Computed values

Q: What does r²SCAN give for calcium silver oxide (CaAg2O4) (space group No. 88)?
A: The lowest r2SCAN phonon frequency among zone-center optical and cell-doubling modes is 84 cm-1.

Q: What does r²SCAN give for NaAg3O2 (space group Ibam)?
A: The lowest r2SCAN phonon frequency among zone-center optical and cell-doubling modes is 23 cm-1.

Q: What does r²SCAN give for spinel ZnIn2O4 (space group Fd-3m)?
A: The lowest r2SCAN phonon frequency among zone-center optical and cell-doubling modes is 72 cm-1.

Q: What does r²SCAN give for yttrium indium sulfide (YInS3) (space group No. 62) (element: In)?
A: The lowest r2SCAN phonon frequency among zone-center optical and cell-doubling modes is -42 cm-1.